compound & space group & functional & remark & result & experimental value \\
\hline
monoclinic LiSr$_2$IO$_6$ & C2/m, monoclinic & HSE06 & - & calculated smallest valence-to-conduction band separation at the same k-point 4.59 eV; calculated band-gap energy (incl. SOC) 4.60 eV; calculated E$_g$^dir (with SOC) 4.60 eV & - \\
trigonal rubidium nickel rhodium fluoride RbNiRhF$_6$ & P312, trigonal & HSE06 & - & calculated smallest valence-to-conduction band separation at the same k-point 4.67 eV & - \\
trigonal thulium actinium tungsten oxide TmAcWO$_6$ & P312, trigonal & HSE06 & 4f levels left out & calculated smallest valence-to-conduction band separation at the same k-point 4.70 eV; calculated band-gap energy (incl. SOC) 4.57 eV; calculated E$_g$^dir (with SOC) 4.57 eV & - \\
Pm2P3N7 & C2/c & HSE06 & 4f levels left out & calculated smallest valence-to-conduction band separation at the same k-point 4.00 eV & - \\
C7H11ClN2OS & C2 & r²SCAN+rVV10 & - & calculated smallest valence-to-conduction band separation at the same k-point 4.19 eV & - \\
Br₂ClInSr & P2₁/m, No. 11 & r²SCAN+rVV10 & - & calculated smallest valence-to-conduction band separation at the same k-point 3.19 eV & - \\
orthorhombic potassium calcium aluminum fluoride KCaAl$_2$F$_9$ & C222$_1$, orthorhombic & HSE06 & - & calculated smallest valence-to-conduction band separation at the same k-point 9.75 eV; calculated band-gap energy (incl. SOC) 9.75 eV & - \\
Sm2ZrS5 & Pnma & HSE06 & 4f levels left out & calculated smallest valence-to-conduction band separation at the same k-point 1.88 eV & - \\
monoclinic Ca$_2$GdSbO$_6$ & Pc, monoclinic & HSE06 & - & calculated smallest valence-to-conduction band separation at the same k-point 5.93 eV; calculated band-gap energy (incl. SOC) 5.71 eV & Ca2GdSbO6 (monoclinic double perovskite, P21/c): optical gap = 4.7 eV (powder, diffuse reflectance) \\
CaVMoO6 & Cc & HSE06 & - & calculated smallest valence-to-conduction band separation at the same k-point 2.69 eV & - \\
tetragonal Cs$_2$Yb$_2$AsP & P4mm, tetragonal & HSE06 & - & calculated smallest valence-to-conduction band separation at the same k-point 1.50 eV; calculated band-gap energy (incl. SOC) 0.91 eV; calculated E$_g$^dir (with SOC) 0.95 eV & - \\
NiIrO4 & Cmmm & HSE06 & - & calculated smallest valence-to-conduction band separation at the same k-point 0.84 eV & - \\
trigonal francium gold sulfide FrAu$_3$S$_2$ & P$\bar{3}$m1, trigonal & HSE06 & - & calculated smallest valence-to-conduction band separation at the same k-point 2.83 eV; calculated band-gap energy (incl. SOC) 2.53 eV; calculated E$_g$^dir (with SOC) 2.53 eV & - \\
orthorhombic Na$_3$AsOS$_3$ & Cmc2$_1$, orthorhombic & HSE06 & - & calculated smallest valence-to-conduction band separation at the same k-point 3.40 eV; calculated band-gap energy (incl. SOC) 3.40 eV & - \\
B₉NZn & R3̄m, No. 166 & GW (G0W0@r²SCAN) & - & calculated smallest valence-to-conduction band separation at the same k-point 2.18 eV; quasiparticle residue at the top of the valence band 0.80; renormalisation factor Z at the conduction-band minimum 0.81; calculated band-gap energy (incl. SOC) 1.38 eV; calculated E$_g$^dir (with SOC) 2.18 eV & - \\
orthorhombic barium mercury antimonide Ba$_2$HgSb$_2$ & Cmc2$_1$, orthorhombic & HSE06 & - & calculated smallest valence-to-conduction band separation at the same k-point 0.53 eV; calculated band-gap energy (incl. SOC) 0.37 eV; calculated E$_g$^dir (with SOC) 0.37 eV & - \\
SrBi3O4Cl3 & I4mm & r²SCAN+rVV10 & - & calculated smallest valence-to-conduction band separation at the same k-point 1.53 eV; calculated band-gap energy (incl. SOC) 0.66 eV & - \\
triclinic lutetium zirconium oxide Lu$_4$Zr$_3$O$_{12}$ & P$\bar{1}$, triclinic & HSE06 & - & calculated smallest valence-to-conduction band separation at the same k-point 5.96 eV; calculated band-gap energy (incl. SOC) 5.83 eV; calculated E$_g$^dir (with SOC) 5.94 eV & - \\
orthorhombic InSn$_2$SbSe$_5$ & Cmc2$_1$, orthorhombic & HSE06 & - & calculated smallest valence-to-conduction band separation at the same k-point 1.38 eV; calculated band-gap energy (incl. SOC) 1.10 eV; calculated E$_g$^dir (with SOC) 1.29 eV & - \\
rhombohedral cesium protactinium fluoride CsPaF$_6$ & R$\bar{3}$, rhombohedral & HSE06 & - & calculated smallest valence-to-conduction band separation at the same k-point 6.74 eV; calculated band-gap energy (incl. SOC) 6.42 eV; calculated E$_g$^dir (with SOC) 6.42 eV & - \\
Ag2TcBr6 & R-3 & r²SCAN+rVV10 & - & calculated smallest valence-to-conduction band separation at the same k-point 1.18 eV & - \\
monoclinic Ga$_8$O$_5$(BO$_4$)(BO$_3$)$_3$ & Cm, monoclinic & HSE06 & - & calculated smallest valence-to-conduction band separation at the same k-point 4.84 eV; calculated band-gap energy (incl. SOC) 4.82 eV & Ga8O5(BO4)(BO3)3 (C2/m): band gap = 4.46 eV (powder, hydrothermal synthesis) \\
Ag3Sc3SnSe8 & R-3m & HSE06 & - & calculated smallest valence-to-conduction band separation at the same k-point 0.60 eV; calculated band-gap energy (incl. SOC) 0.28 eV; calculated E$_g$^dir (with SOC) 0.48 eV & - \\
monoclinic AgAl(SO$_4$)$_2$ & C2/m, monoclinic & HSE06 & - & calculated smallest valence-to-conduction band separation at the same k-point 5.85 eV; calculated band-gap energy (incl. SOC) 5.52 eV & - \\
tetragonal Ag$_2$InBSe$_4$ & I$\bar{4}$, tetragonal & GW (G0W0@r²SCAN) & - & calculated smallest valence-to-conduction band separation at the same k-point 1.66 eV; quasiparticle residue at the top of the valence band 0.76; renormalisation factor Z at the conduction-band minimum 0.79; calculated band-gap energy (incl. SOC) 1.55 eV; calculated E$_g$^dir (with SOC) 1.61 eV & - \\
monoclinic Tl$_2$CuAsO$_4$ & P2$_1$/c, monoclinic & HSE06 & - & calculated smallest valence-to-conduction band separation at the same k-point 2.54 eV; calculated band-gap energy (incl. SOC) 2.38 eV; calculated E$_g$^dir (with SOC) 2.44 eV & - \\
rhombohedral Al$_6$C$_3$N$_2$ & R$\bar{3}$m, rhombohedral & HSE06 & - & calculated smallest valence-to-conduction band separation at the same k-point 1.27 eV; calculated band-gap energy (incl. SOC) 0.39 eV; calculated E$_g$^dir (with SOC) 1.27 eV & - \\
rhombohedral potassium thallium manganese bromide K$_3$Tl$_3$MnBr$_8$ & R$\bar{3}$m, rhombohedral & HSE06 & - & calculated smallest valence-to-conduction band separation at the same k-point 4.31 eV; calculated band-gap energy (incl. SOC) 4.01 eV & - \\
tetragonal LiRuTeO$_6$ & P4$_2$nm, tetragonal & HSE06 & - & calculated smallest valence-to-conduction band separation at the same k-point 1.81 eV & - \\
Br₂FGd & P6₃/mmc, No. 194 & HSE06 & - & calculated smallest valence-to-conduction band separation at the same k-point 4.70 eV & - \\
rhombohedral francium promethium selenide FrPmSe$_2$ & R$\bar{3}$m, rhombohedral & HSE06 & 4f levels left out & calculated smallest valence-to-conduction band separation at the same k-point 3.11 eV; calculated band-gap energy (incl. SOC) 2.39 eV; calculated E$_g$^dir (with SOC) 2.92 eV & - \\
Rb2Gd2TeS3 & P3m1 & HSE06 & - & calculated smallest valence-to-conduction band separation at the same k-point 1.77 eV; calculated band-gap energy (incl. SOC) 1.55 eV & - \\